Calculated properties

r2SCAN predicts that V11W2 in R-3m has a heat of formation of 0.04 eV/atom.